Simulation summary

## amorphous InGaZnO4 (cooled at 270 K/ps), Zn atom (bonded to 5 O; to 4 O without the defect; 3.71 Å from the defect) at interstitial H (charge -1; as a hydroxyl; nearest metals Ga at 2.5 Å, In at 2.7 Å, Zn at 3.0 Å, In at 3.4 Å and In at 3.5 Å)
DFT-r2SCAN results
remark: such values missed their lab check; a learned potential made the glass; it may ionize in a larger cell; metals trap two of the electrons, and in HSE06 such forms are almost never as stable as charge +1
nuclear quadrupole coupling constant C_Q of ⁶⁷Zn: 22.9 MHz
asymmetry parameter η of the electric field gradient tensor: 0.73

## β-Si3N4(0001), surface coverage 6.0 NH2 nm⁻² and 6.0 NH nm⁻², reaction N-H* + Ti(NMe2)4 → N-Ti(NMe2)3* + HNMe2 (first ligand exchange), 1.50 nm² cell
RPBE//r2SCAN+rVV10 results
remark: not checked against measurements; includes a rearrangement after desorption
ΔE_des of the gaseous product: -1.54 eV

## wurtzite GaN [P63mc], B on Ga's site next to a vacancy of Ga, net spin 1 μB at charge -2 and 0 μB at charge -3
DFT-r2SCAN results
remark: such energies were too low in their lab check
vertical photoionization energy for electron emission from charge state -3: 0.95 eV
vertical emission energy for radiative hole capture at charge state -3: 1.42 eV

## elementary step CHNH2* + * → NH2* + CH* on Si-terminated TaSi2(10-12)
r2SCAN+rVV10//rev-vdW-DF2 results
remark: not checked against measurements; the surface itself rearranges
ΔE of reaction with adsorbates at infinite separation: -1.49 eV

## gas-phase dissociative electron attachment e⁻ + Ga(allyl)2 → Ga(allyl)⁻ (rearranged) + allyl
CCSD(T)//ωB97X-D3(BJ) results
remark: not checked against measurements
thermochemical threshold Eth(0 K): 0.63 eV

## gaseous ZrCpH⁻, quartet, anion of: (cyclopentadienyl)hydridozirconium
ωB97X-D3(BJ) results
remark: a ground state's spin is unsure
Hirshfeld charge on Zr: -0.10 e
Hirshfeld partial charge on the cyclopentadienyl (Cp) ligand: -0.60 e
Hirshfeld charge of the monatomic H ligand on the Zr center: -0.30 e
Hirshfeld atomic spin population of zirconium: 2.35
Hirshfeld ρ_spin(Cp): 0.63
Hirshfeld spin density on the terminal H of the central Zr atom: 0.02

## Ni at a Σ = 19 (116)[1-10] symmetric tilt GB in body-centred cubic Mo, one solute atom per 0.61 nm²
DFT-PBEsol results
remark: only its sign in r2SCAN was checked against measurements
Rice-Wang embrittlement energy per solute atom, signed negative for embrittlers and positive for cohesion enhancers, solute not redistributed after cleavage: 0.12 eV

## reaction Ru(Me-amd)2(CO)2(g) → Ru(s) + 2 C2H4(g) + 4 HCN(g) + 2 CO(g) + 3 H2(g), Me-amd: N,N'-dimethylacetamidinate
ωB97M(2) with measured sublimation enthalpies results
remark: the same calculation in ωB97M-V missed its lab check
ΔHr at 298 K: 7.55 eV

## reactant-side complex (gas-phase ligand exchange, SnCl4 + Al(C2H5)3 → Sn(C2H5)Cl3 + Al(C2H5)2Cl), singlet
ωB97M-V//ωB97X-D3(BJ) results
remark: not checked against measurements
enthalpy relative to the separated reactants at 298 K: -27.3 kJ mol⁻¹

## fluorine substituting for oxygen in amorphous indium gallium zinc oxide (In:Ga:Zn = 1:3:2), at an O site originally bonded to Ga at 1.84 Å, Zn at 1.89 Å, In at 2.16 Å
HISS results
remark: a learned potential made the glass; not checked against measurements; one site in one model; may include the glass's own relaxation; the ion has left its site, so it's more like an interstitial near a neutral vacancy
transition level (-/+) below Ec: -0.13 eV

## CpH adsorbed on Al-terminated RuAl(100)
RPBE//rev-vdW-DF2 results
remark: the same calculation in rev-vdW-DF2 missed its lab check
adsorption energy E_ads (negative = bound): -0.61 eV
formation energy (reference species: CH4(g), H2(g)): 5.89 eV

## aqueous cleavage of the Ge-O bond of GeH(GeH3)2-OH (a cluster model of germanium) by F⁻, 3 further explicit waters, etchant at 1 mol/L, an alternative to the lowest path found, associative path
PBE0-D3(BJ)/SMD//B3LYP-D4 results
remark: this method missed its lab check; rough, as a constrained structure stands in for a saddle
Gibbs free energy of activation ΔG‡ at 25 °C for the greatest climb from the reactants or any previously reached minimum: 86.1 kJ mol⁻¹

## reaction SiF* → F* + Si* on Si-terminated C54-TiSi2(111) precovered with 8.8 Si per nm², 1.36 nm² cell
RPBE//rev-vdW-DF2 results
activation energy from the adsorbed reactant: 1.16 eV
reverse barrier referenced to the products adsorbed separately: 1.08 eV
TS energy shift, covered minus clean surface, gas-referenced: 0.56 eV

## the reaction CF2O* → CF2* + O* on Rh(111)
harmonic transition-state theory on RPBE//rev-vdW-DF2 results
log10 of the reverse rate constant in s⁻¹ at 300 °C, per site at unit coverages: 4.0
reactive sticking coefficient at 300 °C (log10): -15.2

## Si vacancy on CrB-structured CaSi(010) with Ca termination, ideal cut, lowest-energy termination
DFT-r2SCAN results
remark: not checked against measurements; uses lower magnetic states in which it wasn't relaxed
effective formation energy (stoichiometric bulk reference, 300 °C): 1.05 eV

## SnCl3(NH3)⁺ formation from gas-phase SnCl4(NH3) (e⁻ + SnCl4(NH3) → SnCl3(NH3)⁺ + Cl + 2e⁻)
r2SCAN-D4//ωB97X-D3(BJ) results
remark: not checked against measurements
thermochemical threshold Eth(0 K): 10.47 eV

## layered hexagonal (held flat) AlN with La on 8.33% of the cation sites, clamped to the wurtzite phase's (0001) plane at -3% biaxial strain, one quasi-random Al44La4N48 cell
DFT (LDA) results
remark: not checked against measurements
lattice constant a: 3.067 Å
lattice constant c: 5.357 Å

## methanol vapor adsorbed on unpassivated Ni(111), coverage 1.20 per nm², intact
rev-vdW-DF2 results
shortest interfacial O-Ni bond, adsorbate O to substrate Ni: 2.10 Å

## acetylacetone (enol) adsorbed on Si(111), with one H on each top Si atom, coverage 0.87 per nm², intact
HSE06-D3//r2SCAN+rVV10 results
remark: not checked against measurements; at best metastable, as a reacted form is lower in r2SCAN+rVV10
adsorption energy (negative if bound): -0.43 eV

## (2×1) phase of Cl-covered Ge(001), neutral Ga atom on Ge's site, 1.28 nm² cell
RPBE//r2SCAN+rVV10 results
remark: r2SCAN+rVV10 missed its lab check
E_seg, 9th → 6th layer (negative if favorable): -0.01 eV
segregation energy from the ninth atomic layer to the top atomic layer, with that site's Cl gone to the gas as ½ Cl2 (negative if favourable): 1.55 eV

## gas-phase dissociation SnMeBr2⁻ → SnMeBr + Br⁻
ωB97M-V//ωB97X-D3(BJ) results
remark: not checked against measurements
ΔE of dissociation at 0 K: 1.88 eV

## gaseous BiBr3⁻, doublet, anion of: bismuth tribromide
ωB97X-D3(BJ) results
harmonic frequency ω_1 (of 6 modes, lowest first): 5 1/cm
harmonic frequency ω_2 (of 6 modes, lowest first): 27 1/cm
harmonic frequency ω_3 (of 6 modes, lowest first): 47 1/cm
harmonic frequency ω_4 (of 6 modes, lowest first): 156 1/cm
harmonic frequency ω_5 (of 6 modes, lowest first): 159 1/cm
harmonic frequency ω_6 (of 6 modes, lowest first): 210 1/cm

## amorphous HfO2 with 6.7 OH per nm², reaction O-H* + Hf(NMe2)4 → O-Hf(NMe2)3* + HNMe2 (Hf(NMe2)4 = tetrakis(dimethylamido)hafnium), 1.19 nm² cell
ωB97M-V//r2SCAN+rVV10 results
remark: r2SCAN+rVV10 missed its lab check on barriers; a lower path may exist; includes a rearrangement of the surface; one patch of a glass that a learned potential made
ΔE‡ (from the adsorbed state): 0.07 eV

## Al(C2H5)(CH3) adspecies on the Al termination of Al3Ti(110)
optB88-vdW//rev-vdW-DF2 results
remark: the same calculation in rev-vdW-DF2 missed its lab check; some starts fell apart, so it may be short-lived
formation energy with Al(s), CH4(g) and H2(g) as reference states: 1.04 eV